compound & symmetry & system & functional & result \\
\hline
zinc-blende CdS & F-43m & temperature: 600, bands: hse06, doping: 21 & Boltzmann transport at a constant relaxation time (r2SCAN's bands fitted to HSE06's, with spin-orbit coupling) & peak power factor with electrons at 600 K for 10 fs 4.6 μW/(cm K²); peak power factor with electrons at 600 K for 10 fs along the best axis 4.6 μW/(cm K²); ratio of the best axis's peak power factor with electrons at 600 K to the worst axis's at that doping 1.0; Seebeck coefficient with 10²¹ holes per cm³ at 600 K from the bands alone 122 μV/K; conductivity mass with 10²¹ holes per cm³ at 600 K 0.90 mₑ; complexity factor with 10²¹ holes per cm³ at 600 K 4.1 \\
cesium metatitanate & Cmcm, #63 & - & Boltzmann transport at a constant relaxation time (r2SCAN's bands fitted to HSE06's, with spin-orbit coupling) & peak power factor with electrons at 600 K for 10 fs 14.2 μW/(cm K²); peak power factor with electrons at 600 K for 10 fs along the best axis 26.2 μW/(cm K²); peak power factor with holes at 600 K for 10 fs 29.8 μW/(cm K²); peak power factor with holes at 600 K for 10 fs along the best axis 61.3 μW/(cm K²); conductivity mass with 10²¹ electrons per cm³ at 600 K 1.70 mₑ; Seebeck coefficient with 10²¹ electrons per cm³ at 600 K from the bands alone -74.8 μV/K \\
Cd$_{2}$MgS$_{3}$ & Cmc2$_{1}$, #36 & - & Boltzmann transport at a constant relaxation time (r2SCAN's bands fitted to HSE06's, with spin-orbit coupling) & peak power factor with electrons at 600 K for 10 fs 5.3 μW/(cm K²); peak power factor with electrons at 600 K for 10 fs along the best axis 5.5 μW/(cm K²); peak power factor with holes at 600 K for 10 fs 33.4 μW/(cm K²); peak power factor with holes at 600 K for 10 fs along the best axis 38.5 μW/(cm K²); conductivity mass with 10²¹ holes per cm³ at 600 K 1.66 mₑ; Seebeck coefficient with 10²¹ holes per cm³ at 600 K from the bands alone 140.4 μV/K \\
FeSi-type RuSi & P213 & - & Boltzmann transport at a constant relaxation time (r2SCAN's bands fitted to HSE06's, with spin-orbit coupling) & peak power factor with electrons at 600 K for 10 fs 86.9 μW/(cm K²); peak power factor with electrons at 600 K for 10 fs along the best axis 86.9 μW/(cm K²); peak power factor with holes at 600 K for 10 fs 41.2 μW/(cm K²); peak power factor with holes at 600 K for 10 fs along the best axis 41.2 μW/(cm K²); Seebeck coefficient without doping at 600 K 11 μV/K; conductivity mass with 10²¹ electrons per cm³ at 600 K 1.80 mₑ \\